DFT results

Within HSE06-D3//r2SCAN+rVV10, RuCp2 adsorbed on bare anatase TiO2(101) (adsorbed without dissociation, 0.86/nm²) (remark: not checked against measurements) is found to have an electronic adsorption energy ΔE<sub>ads</sub>, exothermic negative of -0.79 eV.